DFT results

We ran DLPNO-CCSD(T)/CBS//B3LYP-D4 plus ωB97M-V/SMD solvation on the aqueous cleavage of the Si-O bond of SiF2-O in the ring SiF2O(SiH2O) (a cluster model of strained SiO2) by F⁻ (3 further explicit waters, etchant at 1 mol/L, an alternative to the lowest path found, associative path) (remark: this method missed its lab check; rough, as a constrained structure stands in for a saddle) and found that its Gibbs free energy barrier at 25 °C (largest rise from the reactants or any preceding minimum) is 57.8 kJ/mol.

When the reaction cyclo[CH2CH2CHCHCH]* → CpH* + H* on Si-terminated tetragonal MoSi2(112) is calculated with rev-vdW-DF2, the C-H bond length in the transition state (breaking bond) is 1.84 Å, the modulus of the imaginary harmonic frequency of the transition structure on a rigid slab is 444 cm⁻¹, the Bader charge on the adsorbate in the transition state (net) is -0.79 e and the zero-point energy correction to the forward activation energy is -0.20 eV.

When the reaction O-[C4H12NSi]* + HfCp(OMe)3 → O-Hf(C5H5)(OMe)2* + [C4H12NSi]OMe (HfCp(OMe)3 = (cyclopentadienyl)trimethoxohafnium) at a full inhibitor layer of bis(dimethylamino)dimethylsilane (bound by SiMe2(NMe2)2 + H* → SiC4H12N* + C2H7N; 2.1 per nm²), less one molecule per cell, on amorphous SiO2 with 4.1 OH per nm² (1.45 nm² cell, gas at 10 Pa) is calculated with transition-state theory on ωB97M-V//r2SCAN+rVV10 (remark: not checked against measurements; from a constrained structure, not a true saddle; one patch of a glass that a learned potential made; the reference layer relaxed to a lower form; the slab has a lower form; with estimated vibrations), the log10 of the surface reaction rate constant relative to the adsorbed state, k in s⁻¹, T = 250 °C is -3.8.

We ran r²SCAN on rhombohedral Al2O3 (aluminium oxide) (space group R-3c, rhombohedral) (corundum structure, uniaxial tension along [10-1-1], all other stress components relaxed) and found that its ε_trans along [-12-10] at ε_axial = +1% is -0.2 %, its ε_trans along [-12-10] at ε_axial = +2.5% is -0.6 %, its ε_trans along [-12-10] at ε_axial = +5% is -1.3 %, its ε_trans along [-12-10] at ε_axial = +7.5% is -2.0 %, its ε_trans along [-12-10] at ε_axial = +8.8% is -2.4 % and its ε_trans along [-12-10] at ε_axial = +10% is -2.8 %.

When the Σ5 (001) twist grain boundary in fcc Rh is calculated with LAK + Landauer transport (remark: the same calculation in r2SCAN missed its lab check), the ASR (area-specific resistance) is 0.375 fΩ m², the average electron reflection coefficient is 47.3 % and the area-normalized Landauer conductance is 1.263 ×10¹⁵ S/m².

We ran rev-vdW-DF2//r2SCAN+rVV10 on the reaction C2H5* → H* + C2H4(g) (β-hydride elimination; the group's β H atom goes to the C atom that bore the alkyl) at two neighbouring atoms of a step's edge (C-C2H5 and C-H) on otherwise hydrogen-terminated 4H-SiC(0001) surface with steps one bilayer high (A = 2.62 nm² per surface cell) (remark: not checked against measurements) and found that its net reaction energy to the desorbed, separated products is 0.49 eV, its energy of reaction to the adsorbed products (desorption not included) is 0.25 eV and its desorption energy of the gaseous product is 0.24 eV.

We ran rev-vdW-DF2 on the conversion of RhCl3* + H* to RhCl2* + HCl* on the Si-terminated (011) slab of RhSi in the MnP structure (unit cell with b < a < c) (remark: this method missed its lab check; the saddle is only one stage's, and another may be higher; DFT didn't follow the whole path) and found that its energy barrier measured from the isolated adsorbed reactants is 0.82 eV.

When one CO molecule in hydrogenated a-SiCN containing 39 atom % H (Si36N22C28H54 supercell) (min.-energy site, 1 cell, d(center–nearest atom) = 2.96 Å in pristine glass, min. contact d(C···H) = 2.66 Å) is calculated with r2SCAN+rVV10 (remark: not checked against measurements; the glass is a bond-switching model; for the intact gas, which may also react with the glass), the ΔE_sol (free gas → dissolved state, negative if exothermic) is -0.37 eV and the ZPE correction to the solution energy is 0.02 eV.

We ran LAK on r2SCAN geometries on 3C-SiC (F-43m) with Te on 3.12% of the C sites (1.5×10²¹ cm⁻³) (periodic array of neutral dopants, at the undoped r2SCAN lattice, no spin-orbit coupling) (remark: the same calculation in HSE06 missed its lab check; the mass is rough, as the band is strongly mixed) and found that its m*_opt (electrons) is 0.417 mₑ and its unscreened plasma frequency is 3.16 eV.

We ran LAK on r2SCAN geometries on an O atom (bonded to 1 In, 2 Ga and 1 Zn; 3.12 Å from the defect) at an O vacancy holding one H (charge +1; as H on metal; the missing O was bonded to 1 In and 3 Ga; nearest metals Ga at 2.0 Å, Ga at 2.3 Å, Ga at 2.4 Å, In at 2.5 Å and Ga at 3.7 Å) in amorphous InGaZnO4 (remark: such values missed their lab check; a learned potential made the glass) and found that its ¹⁷O quadrupole coupling C_Q (eQV_zz/h) is 2.29 MHz.

When the band of the bend of SiH bonded to three Si (2 modes per cell) at the reacting site after the step NH3(g) → NH2* + H* (at the two atoms of one dimer (bare Si and bare Si)) on clean Si(001)-2×1 (2.4 nm² cell) is calculated with rev-vdW-DF2 (remark: the product may have lower forms), the mean harmonic wavenumber weighted by IR intensity is 591 cm⁻¹.

When substitutional Cu in cubic C (carbon) (space group Fd-3m, cubic) (total magnetization (μB): 2 for q = -1, 1 for q = -2) is calculated with HISS (remark: such values missed their lab check), the Eem for electron capture at q = -1 (vertical, if radiative) is 1.50 eV, the vertical electron photoionization energy of the defect in charge state -2 is 1.82 eV, the vertical optical emission energy, defect to valence band, charge -2 before capture is 4.20 eV and the E_opt (vertical), hole photoionization to the valence band from charge -1 is 4.52 eV.

We ran transition-state theory on rev-vdW-DF2//r2SCAN+rVV10 on the reaction Ru(tmm)(CO)3 → Ru(tmm)(CO)2* + CO (Ru(tmm)(CO)3 = tricarbonyl(trimethylenemethane)ruthenium) at a full inhibitor layer of acetic acid (bound by AcOH + OH* → C2H3O2* + H2O; 4.1 per nm²), less one molecule per cell, on amorphous MoO3 with 4.1 OH per nm² (a model of molybdenum's native oxide) (1.46 nm² cell, gas at 10 Pa) (remark: not checked against measurements; a structure isn't fully relaxed; from a constrained structure, not a true saddle; one patch of a glass that a learned potential made; the reference layer relaxed to a lower form; the separated products may be too high; with estimated vibrations) and found that its log10 of the net rate per site in s⁻¹ at 150 °C, ignoring competing reactions is -15.9, its log10 of the net rate per site in s⁻¹ at 250 °C, ignoring competing reactions is -12.9 and its log10 of the net rate per site in s⁻¹ at 350 °C, ignoring competing reactions is -10.8.

We ran harmonic transition-state theory on rev-vdW-DF2 on dissociation of adsorbed CN into C and N adatoms on the Al-terminated Al3Ti(110) surface (remark: this method missed its lab check on barriers) and found that its log10 k_fwd (s⁻¹) at 200 °C is 2.6, its log10 k_fwd (s⁻¹) at 300 °C is 4.4, its log10 k_fwd (s⁻¹) at 400 °C is 5.7 and its log10 of the backward rate constant in site⁻¹ s⁻¹ at 300 °C and unit coverages is 1.3.

When the gas-phase dissociation Te(OH)(OEt)⁺ → Te(OEt) + OH⁺ is calculated with ωB97M-V//ωB97X-D3(BJ) (remark: not checked against measurements), the reaction energy for dissociation at 0 K is 7.78 eV.

We ran LDA on tetragonal (P42/nmc) Hf0.5Zr0.5O2:Ba with Ba at a cation-site fraction of 3.12% and compensating V_O at an O-site fraction of 1.56% (polar-phase (001) in-plane lattice, ε∥ = -1%, this phase in its lowest-energy epitaxial orientation, single quasirandom Zr16Hf15BaO63 supercell) (remark: the same calculation in r2SCAN+rVV10 missed its lab check; the tetragonal cell is distorted, and is tetragonal only on average) and found that its mean static k value at fixed strain is 33.7, its strain-clamped static relative permittivity normal to the film, fourfold axis perpendicular to the film normal is 31.7, its smallest eigenvalue of the static εr tensor at zero strain change is 28.1, its second-largest principal static permittivity at constant strain is 32.8 and its maximum principal static dielectric constant, strain-clamped is 40.2.

When hexagonal La1 Pd1 Tl1 (space group P-62m, hexagonal) (r²SCAN geometry) is calculated with HSE06 + Boltzmann transport with a constant mean free path (remark: the same calculation in r2SCAN missed its lab check; so anisotropic that a polycrystal's value can lie far from the mean), the 295 K ordinary Hall coeff. (low field, B along a, − for electrons, + for holes) is 2.05 ×10⁻¹⁰ m³/C, the ordinary Hall coefficient R0 in the low-field limit (T = 295 K, H ∥ c, negative for electrons) is 10.0 ×10⁻¹⁰ m³/C and the ordinary Hall coefficient R0 in the weak-field limit at 295 K, averaged over directions (negative for electron-like carriers) is 4.71 ×10⁻¹⁰ m³/C.

When F adatom on CsCl-type ScAl(110), one per surface cell (surface unit cell of area 128 Å²) is calculated with LAK + Boltzmann transport (remark: the same calculation in r2SCAN missed its lab check on pure metals; the bare face reconstructs in this cell), the drift-momentum loss fraction 1 − p on electron scattering (specular = 0) is 0.186, the surface-scattering contribution to the resistivity–thickness product per surface, thick-film limit, averaged over current directions is 7.17 μΩ cm nm, the dρ/d(1/t) per surface in the thick-film limit, J ∥ [001] is 6.25 μΩ cm nm, the dρ/d(1/t) per surface in the thick-film limit, J ∥ [1-10] is 8.06 μΩ cm nm, the diffuse scattering cross section per defect is 18.9 Å² and the ρt (defective) − ρt (clean), scaled to an areal defect density of 1 nm⁻² is 7.28 μΩ cm nm.

We ran transition-state theory on ωB97M-V//r2SCAN+rVV10 on the reaction [C5H7O2]* + Hf(OtBu)4 → OtBu* + [C5H7O2]Hf(OtBu)3* (Hf(OtBu)4 = tetrakis(tert-butoxo)hafnium) at a full inhibitor layer of acetylacetone (enol) (bound by Hacac + OH* → C5H7O2* + H2O; 3.3 per nm²) on amorphous HfO2 with 6.7 OH per 100 Å² of surface (1.19 nm² surface unit cell, gas-phase pressure of 10 Pa) (remark: not checked against measurements; a higher saddle may lie on the way; a product has no bond to the surface, and might desorb; an unconfirmed saddle; one patch of a glass that a learned potential made; with estimated vibrations) and found that its log10 kr (reverse reaction, kr in s⁻¹) at 250 °C is -16.5.

When the aqueous equilibrium [Fe(CN)4(H2O)2]⁻ + CN⁻ ⇌ [Fe(CN)5(H2O)]²⁻ + H2O (ligand, in any protonation state: cyanide) is calculated with ωB97M-V/SMD//B3LYP-D4 with no outer waters (remark: this method missed its lab check; the method's mean absolute error on like measurements is 8.1 log units), the base-10 logarithm of the binding constant K at 25 °C is 13.8 and the standard Gibbs free energy change for the reaction at 25 °C is -79.0 kJ/mol.

We ran HSE06 on r2SCAN geometries on an In atom (bonded to 5 O; 3.63 Å from the defect) at interstitial H (charge +1; as a hydroxyl; nearest metals Zn at 2.4 Å, Zn at 2.5 Å, Zn at 2.6 Å, In at 2.8 Å and In at 3.6 Å) in amorphous oxide with a metal composition of In:Ga:Zn = 4:2:3 (remark: such values missed their lab check, which had only other elements; a learned potential made the glass; includes a lasting rearrangement of the glass) and found that its C_Q(¹¹⁵In) is -134 MHz.

When the reaction of SiH(CH3)3 with SiH4 to form CH3SiH(CH3)SiH3 and CH4 in the gas phase is calculated with ωB97M-V//ωB97X-D3(BJ), the κ_Eckart (highest TS, 100 °C) is 3.3, the κ_Eckart (highest TS, 200 °C) is 1.9, the κ_Eckart (highest TS, 300 °C) is 1.5 and the κ_Eckart (highest TS, 400 °C) is 1.4.

We ran r2SCAN+rVV10//rev-vdW-DF2 on the Si2H6* → 2 SiH3* step on Mo(110) bearing an adlayer of 2.9 (CH3)3CN/nm² (in-plane cell area 1.75 nm²) (remark: the same calculation in rev-vdW-DF2 missed its lab check on clean surfaces' barriers; the path may rise further; any barrier to entering the layer is left out; only an estimate, as no saddle converged) and found that its apparent activation energy relative to the gas-phase reactant is -0.08 eV.

When tricarbonyl(trimethylenemethane)ruthenium adsorbed on a full inhibitor layer of butylphosphonic acid (bound by BuPO3H2 → PC4H10O3* + ½ H2; 5.4 per nm²) on bare Cu(111) slab (A = 1.48 nm² per cell) is calculated with r2SCAN+rVV10, the interatomic distance of the closest molecule–inhibitor hydrogen–hydrogen pair is 2.20 Å, the height of the precursor's Ru relative to the undisturbed layer's topmost non-H atom is 3.5 Å and the net Bader charge of the adsorbed molecule is 0.00 e.